First-principles data

compound & case & method & remark & result \\
\hline
surface reaction Ir(CO)$_3$_ads → Ir(CO)$_2$_ads + CO_ads at the Al/Ir-terminated (110) surface of IrAl & - & harmonic transition-state theory on rev-vdW-DF2 & this method missed its lab check on barriers & log10 of the forward rate constant in s⁻¹ (200 °C) 11.4; log10 of the forward rate constant in s⁻¹ (300 °C) 11.6; log10 of the forward rate constant in s⁻¹ (400 °C) 11.8; log10 of the backward rate constant in s⁻¹ (300 °C, per site at unit coverages) 6.5 \\
reaction Ru(EtCp)2* + H* → Ru(EtCp)* + EtCpH* on Ru(0001) precovered with 5.0 H per nm² & 1.59 nm² cell, EtCpH: 1-ethylcyclopentadiene & harmonic transition-state theory on RPBE//rev-vdW-DF2 & the search may have missed a lower arrangement of the layer; only an estimate, as no saddle converged; may be too fast, as any rise to the separated fragments isn't counted & log10 of the forward rate constant in s⁻¹ (200 °C, per site at unit coverages) -10.5; log10 of the forward rate constant in s⁻¹ (300 °C, per site at unit coverages) -6.5; log10 of the forward rate constant in s⁻¹ (400 °C, per site at unit coverages) -3.7 \\
reaction Ru(Cp)* + H* → Ru* + CpH* on Al-terminated RuAl(100) & - & harmonic transition-state theory on optB88-vdW//rev-vdW-DF2 & the same calculation in rev-vdW-DF2 missed its lab check on barriers; the path may rise further; only an estimate, as no saddle converged & log10 of the forward rate constant in s⁻¹ (200 °C, per site at unit coverages) -12.0; log10 of the forward rate constant in s⁻¹ (300 °C, per site at unit coverages) -7.4; log10 of the forward rate constant in s⁻¹ (400 °C, per site at unit coverages) -4.1; log10 of the backward rate constant in s⁻¹ (300 °C, per site at unit coverages) 6.1 \\
SiHF$_2$* dissociation to SiF$_2$* + H* on Ni-terminated δ-Ni$_2$Si(100) (cell axes ordered b < a < c) & - & harmonic transition-state theory on optB88-vdW//rev-vdW-DF2 & the same calculation in rev-vdW-DF2 missed its lab check on barriers & log10 of the forward rate constant in s⁻¹ (200 °C) 10.1; log10 of the forward rate constant in s⁻¹ (300 °C) 10.8; log10 of the forward rate constant in s⁻¹ (400 °C) 11.3 \\
the reaction CH2CHC* + O* → CHCHC* + OH* on Ir(211) & - & harmonic transition-state theory on r2SCAN+rVV10//rev-vdW-DF2 & the same calculation in rev-vdW-DF2 missed its lab check on barriers & log10 of the forward rate constant in s⁻¹ (200 °C, per site at unit coverages) -2.2; log10 of the forward rate constant in s⁻¹ (300 °C, per site at unit coverages) 0.5; log10 of the forward rate constant in s⁻¹ (400 °C, per site at unit coverages) 2.5; log10 of the backward rate constant in s⁻¹ (300 °C, per site at unit coverages) -3.4 \\
reaction Al(N(CH3)2)(Cp)* → Al(Cp)* + N(CH3)2* on Al-terminated Al3Ta(110) & - & harmonic transition-state theory on optB88-vdW//rev-vdW-DF2 & the same calculation in rev-vdW-DF2 missed its lab check on barriers & log10 of the forward rate constant in s⁻¹ (200 °C) 1.4; log10 of the forward rate constant in s⁻¹ (300 °C) 3.5; log10 of the forward rate constant in s⁻¹ (400 °C) 4.9; log10 of the backward rate constant in s⁻¹ (300 °C, per site at unit coverages) 6.8 \\
the reaction Al(hfac)(CH3)2* → Al(hfac)(CH3)* + CH3* on Al-terminated θ-CuAl2(001) & hfac: hexafluoroacetylacetonate & harmonic transition-state theory on r2SCAN+rVV10//rev-vdW-DF2 & the same calculation in rev-vdW-DF2 missed its lab check on barriers; the barrier may be too low, as DFT didn't follow the whole path & log10 of the forward rate constant in s⁻¹ (200 °C) 9.4; log10 of the forward rate constant in s⁻¹ (300 °C) 9.9; log10 of the forward rate constant in s⁻¹ (400 °C) 10.3; log10 of the backward rate constant in s⁻¹ (300 °C, per site at unit coverages) 6.4; log10 of the reaction probability per collision from the gas (300 °C) 0.0 \\
loss of one H atom from adsorbed SiH$_3$Cl to the Cu(111) surface, leaving SiH$_2$Cl* and H* & - & harmonic transition-state theory on RPBE//rev-vdW-DF2 & the reactant is unbound in this method, so this means little & log10 of the forward rate constant in s⁻¹ (200 °C) 13.0; log10 of the forward rate constant in s⁻¹ (300 °C) 13.1; log10 of the forward rate constant in s⁻¹ (400 °C) 13.1 \\
the reaction HCOOH* → HCO* + OH* on Rh(211) & - & harmonic transition-state theory on rev-vdW-DF2 & this method missed its lab check on barriers & log10 of the forward rate constant in s⁻¹ (200 °C) 5.3; log10 of the forward rate constant in s⁻¹ (300 °C) 6.4; log10 of the forward rate constant in s⁻¹ (400 °C) 7.3; log10 of the backward rate constant in s⁻¹ (300 °C, per site at unit coverages) 2.0; log10 of the reaction probability per collision from the gas (300 °C) -1.3 \\
the reaction CH3CH(CH2)NCHCNC(CH2)CH2* + O* → CH3CH(CH)NCHCNC(CH2)CH2* + OH* on Ni(111) & - & harmonic transition-state theory on optB88-vdW//rev-vdW-DF2 & the same calculation in rev-vdW-DF2 missed its lab check on barriers & log10 of the forward rate constant in s⁻¹ (200 °C, per site at unit coverages) 1.7; log10 of the forward rate constant in s⁻¹ (300 °C, per site at unit coverages) 3.8; log10 of the forward rate constant in s⁻¹ (400 °C, per site at unit coverages) 5.2; log10 of the backward rate constant in s⁻¹ (300 °C, per site at unit coverages) 3.8 \\
the reaction TaNF4* + H* → TaNF3* + HF* on N-terminated ε-TaN(10-11) & - & harmonic transition-state theory on rev-vdW-DF2 & this method missed its lab check on barriers; a lower path, on which other bonds change too, may exist; a much lower path may exist; a reactant or product has no intact minimum & log10 of the forward rate constant in s⁻¹ (200 °C, per site at unit coverages) -12.6; log10 of the forward rate constant in s⁻¹ (300 °C, per site at unit coverages) -8.1; log10 of the forward rate constant in s⁻¹ (400 °C, per site at unit coverages) -4.8 \\
loss of one H atom from adsorbed CH$_3$CCCCH$_3$ to the Mo(110) surface, leaving CH$_3$CCCCH$_2$* and H* & - & harmonic transition-state theory on rev-vdW-DF2 & this method missed its lab check on barriers & log10 of the forward rate constant in s⁻¹ (200 °C) 7.8; log10 of the forward rate constant in s⁻¹ (300 °C) 8.7; log10 of the forward rate constant in s⁻¹ (400 °C) 9.3; log10 of the backward rate constant in s⁻¹ (300 °C, per site at unit coverages) 6.9 \\
the reaction Mo((CH3)3CN)2(N(CH3)2)2* → Mo((CH3)3CN)(N(CH3)2)2* + (CH3)3CN* on Si-terminated tetragonal MoSi2(112) & - & harmonic transition-state theory on RPBE//rev-vdW-DF2 & only an estimate, as no saddle converged & log10 of the forward rate constant in s⁻¹ (200 °C) -8.0; log10 of the forward rate constant in s⁻¹ (300 °C) -4.4; log10 of the forward rate constant in s⁻¹ (400 °C) -1.9; log10 of the backward rate constant in s⁻¹ (300 °C, per site at unit coverages) -19.5; log10 of the reaction probability per collision from the gas (300 °C) -27.9 \\
loss of one H atom from adsorbed AlH$_3$Cl to the W(110) surface, leaving AlH$_2$Cl* and H* & - & harmonic transition-state theory on RPBE//rev-vdW-DF2 & - & log10 of the forward rate constant in s⁻¹ (200 °C) 12.8; log10 of the forward rate constant in s⁻¹ (300 °C) 12.9; log10 of the forward rate constant in s⁻¹ (400 °C) 12.9; log10 of the backward rate constant in s⁻¹ (300 °C, per site at unit coverages) 10.4 \\
dissociation of adsorbed C$_2$H$_4$ into adsorbed CH$_2$CH and H on Mo/N-terminated β-Mo$_2$N(001) & - & harmonic transition-state theory on r2SCAN+rVV10//rev-vdW-DF2 & the same calculation in rev-vdW-DF2 missed its lab check on barriers & log10 of the forward rate constant in s⁻¹ (200 °C) 7.5; log10 of the forward rate constant in s⁻¹ (300 °C) 8.5; log10 of the forward rate constant in s⁻¹ (400 °C) 9.2; log10 of the backward rate constant in s⁻¹ (300 °C, per site at unit coverages) 7.3; log10 of the reaction probability per collision from the gas (300 °C) 0.0 \\
the reaction Sc(C2H4)Cp2* → ScCp2* + C2H4* on Al/Sc-terminated Al3Sc(111) & - & harmonic transition-state theory on optB88-vdW//rev-vdW-DF2 & the same calculation in rev-vdW-DF2 missed its lab check on barriers; an earlier saddle may be higher; no saddle was found on the path & log10 of the forward rate constant in s⁻¹ (200 °C) 10.8; log10 of the forward rate constant in s⁻¹ (300 °C) 11.2; log10 of the forward rate constant in s⁻¹ (400 °C) 11.5; log10 of the backward rate constant in s⁻¹ (300 °C, per site at unit coverages) 8.6 \\
surface reaction CHNH(ads) → HCN(ads) + H(ads) on C49-TiSi$_2$(021) with Si termination (lattice parameters a < c < b) & - & harmonic transition-state theory on RPBE//rev-vdW-DF2 & - & log10 of the forward rate constant in s⁻¹ (200 °C) 3.4; log10 of the forward rate constant in s⁻¹ (300 °C) 5.1; log10 of the forward rate constant in s⁻¹ (400 °C) 6.2; log10 of the backward rate constant in s⁻¹ (300 °C, per site at unit coverages) 4.5 \\
loss of one Cl atom from adsorbed AlClF$_2$ to the Al/Rh-terminated RhAl(110) surface, leaving AlF$_2$* and Cl* & - & harmonic transition-state theory on optB88-vdW//rev-vdW-DF2 & the same calculation in rev-vdW-DF2 missed its lab check on barriers & log10 of the forward rate constant in s⁻¹ (200 °C) 10.3; log10 of the forward rate constant in s⁻¹ (300 °C) 10.7; log10 of the forward rate constant in s⁻¹ (400 °C) 10.9; log10 of the backward rate constant in s⁻¹ (300 °C, per site at unit coverages) 9.9; log10 of the reaction probability per collision from the gas (300 °C) 0.0 \\
CH$_3$I* ⟶ CH$_3$* + I* at the Si-terminated (011) facet of IrSi (lattice constants b < a < c) & - & harmonic transition-state theory on optB88-vdW//rev-vdW-DF2 & the same calculation in rev-vdW-DF2 missed its lab check on barriers & log10 of the forward rate constant in s⁻¹ (200 °C) 6.6; log10 of the forward rate constant in s⁻¹ (300 °C) 7.6; log10 of the forward rate constant in s⁻¹ (400 °C) 8.3; log10 of the backward rate constant in s⁻¹ (300 °C, per site at unit coverages) -6.9; log10 of the reaction probability per collision from the gas (300 °C) -2.2 \\
reaction Ti(CH3C(CH2)CH3)CpCl2* → TiCpCl2* + CH3C(CH2)CH3* on Al-terminated γ-TiAl(110) & - & harmonic transition-state theory on RPBE//rev-vdW-DF2 & may include the slab's own magnetism; no saddle, as the path falls straight to the products & log10 of the forward rate constant in s⁻¹ (200 °C) 11.4; log10 of the forward rate constant in s⁻¹ (300 °C) 11.7; log10 of the forward rate constant in s⁻¹ (400 °C) 12.0; log10 of the backward rate constant in s⁻¹ (300 °C, per site at unit coverages) 1.3 \\
the reaction cyclo[CH2CH2CH2CH2CH2CH]* → cyclo[CH2CH2CH2CH2CHCH]* + H* on Si-terminated TiSi(210) (axes b < c < a) & - & harmonic transition-state theory on RPBE//rev-vdW-DF2 & - & log10 of the forward rate constant in s⁻¹ (200 °C) 6.6; log10 of the forward rate constant in s⁻¹ (300 °C) 7.9; log10 of the forward rate constant in s⁻¹ (400 °C) 8.8; log10 of the backward rate constant in s⁻¹ (300 °C, per site at unit coverages) 7.2 \\
the reaction cyclo[C(CCH)CCHCHCH]* → cyclo[C(CC)CCHCHCH]* + H* on Al/Co-terminated CoAl(110) & - & harmonic transition-state theory on r2SCAN+rVV10//rev-vdW-DF2 & the same calculation in rev-vdW-DF2 missed its lab check on barriers; the slab's lower magnetic state isn't used & log10 of the forward rate constant in s⁻¹ (200 °C) 3.2; log10 of the forward rate constant in s⁻¹ (300 °C) 5.0; log10 of the forward rate constant in s⁻¹ (400 °C) 6.3; log10 of the backward rate constant in s⁻¹ (300 °C, per site at unit coverages) 4.8 \\
splitting of SiICH$_3$* into CH$_3$* and SiI* on the tetragonal WSi$_2$(112) surface with silicon as the outermost layer & - & harmonic transition-state theory on r2SCAN+rVV10//rev-vdW-DF2 & the same calculation in rev-vdW-DF2 missed its lab check on barriers; the surface itself rearranges; a much lower path may exist & log10 of the forward rate constant in s⁻¹ (200 °C) -0.7; log10 of the forward rate constant in s⁻¹ (300 °C) 1.7; log10 of the forward rate constant in s⁻¹ (400 °C) 3.3; log10 of the backward rate constant in s⁻¹ (300 °C, per site at unit coverages) -0.4 \\
cyclo[CCHCHCHCH]* ⟶ CHCHCHCHC* on TiN(100) with mixed N/Ti termination & - & harmonic transition-state theory on rev-vdW-DF2 & this method missed its lab check on barriers & log10 of the forward rate constant in s⁻¹ (200 °C) -6.6; log10 of the forward rate constant in s⁻¹ (300 °C) -3.2; log10 of the forward rate constant in s⁻¹ (400 °C) -0.9; log10 of the backward rate constant in s⁻¹ (300 °C) 10.0 \\